r²SCAN predicts that NaCaMgAlS₄(10-1) (Pc) has a surface formation energy of 0.5 J/m2.